We ran r2SCAN+D4 on Si3C2S2 (P-4m2) and found that its ΔE_f is -0.42 eV/atom. We ran rev-vdW-DF2 on TiMoTeSeS2 (P-3m1) and found that its ΔE_f is -0.92 eV/atom. When ordered Rb0.25K0.75TaO3 (Im-3m) is calculated with r2SCAN, the ΔE_f is -2.90 eV/atom. We ran r2SCAN+rVV10 on Ba2HgTeO6 (Fm-3m) and found that its ΔE_f is -2.00 eV/atom. We ran r2SCAN on HfNb (Pm-3m) and found that its ΔE_f is 0.15 eV/atom. When CuPtO2 (I-4m2) is calculated with r2SCAN+U, the ΔE_f is -0.69 eV/atom. We ran r2SCAN on CaMg(TeO3)2 (P2_1/c) and found that its ΔE_f is -1.97 eV/atom. We ran r2SCAN on Sc4MgB4N3 (P-3m1) and found that its ΔE_f is -1.33 eV/atom. When Sc2O2S (P-3m1) is calculated with r2SCAN, the ΔE_f is -3.33 eV/atom. As measured, Sc2O2S (hexagonal, P63/mmc) has a formation enthalpy of -1828 kJ/mol (298 K). When CaCu2Au3 (P6/mmm) is calculated with r2SCAN, the ΔE_f is -0.35 eV/atom. When Ge3N4 (P-43m) is calculated with r2SCAN, the ΔE_f is 0.02 eV/atom. Measurements on Ge3N4 (phase not stated) find a formation enthalpy of -61.9 kJ/mol (298 K). We ran r2SCAN on Hf6PtPb (Pm-3) and found that its ΔE_f is -0.31 eV/atom. When Pr2Fe2O3Te2 (I4/mmm) is calculated with r2SCAN, the ΔE_f is -2.01 eV/atom. When Zr10Al9C16 (P6_3mc) is calculated with r2SCAN, the ΔE_f is -0.67 eV/atom. We ran r2SCAN on LiCu2VS4 (P-42m) and found that its ΔE_f is -0.90 eV/atom. When Zr3Ta2Ge3 (P6_3/mcm) is calculated with r2SCAN, the ΔE_f is -0.74 eV/atom. When Nd3Ni2TaO9 (P2_1/c) is calculated with r2SCAN+U, the ΔE_f is -3.02 eV/atom. We ran HSE06 on GaTaN2 (P63/mmc) and found that its ΔE_f is -0.64 eV/atom. When AlCl3 (R-3c) is calculated with r2SCAN, the ΔE_f is -1.63 eV/atom. Experiment gives AlCl3 (C2/m) a formation enthalpy of -697 kJ/mol (298 K). We ran optB86b-vdW on rocksalt PbS and found that its ΔE_f is -0.60 eV/atom. In the lab, PbS (Fm-3m) shows a formation enthalpy of -100.4 kJ/mol (298 K). When LiTiWCo2As3 (P3m1) is calculated with r2SCAN, the ΔE_f is -0.49 eV/atom. When Ba8O7 (Fm-3m) is calculated with LDA, the ΔE_f is -2.61 eV/atom. We ran r2SCAN on orthorhombic antiperovskite Ca3GeO (Pnma) and found that its ΔE_f is -1.74 eV/atom. When Na4CdP2 (P2_1/m) is calculated with r2SCAN+rVV10, the ΔE_f is -0.45 eV/atom. When Ag2CdGeS4 (I-42m) is calculated with r2SCAN, the ΔE_f is -0.43 eV/atom. We ran r2SCAN on CoNi2 (Cmcm) and found that its ΔE_f is 0.00 eV/atom. When Ba2Si3O6(TeO3)2 (P2_13) is calculated with r2SCAN, the ΔE_f is -2.43 eV/atom. We ran r2SCAN+rVV10 on CdTe3 (C2/c) and found that its ΔE_f is -0.15 eV/atom. When Sr2AlGeO6 (Fm-3m) is calculated with r2SCAN, the ΔE_f is -2.67 eV/atom. We ran r2SCAN+rVV10 on RbB4N4 (P-3m1) and found that its ΔE_f is -1.23 eV/atom. When CdSbAs (I212121) is calculated with r2SCAN, the ΔE_f is -0.11 eV/atom. We ran r2SCAN on LiYMgF6 (P312) and found that its ΔE_f is -3.94 eV/atom.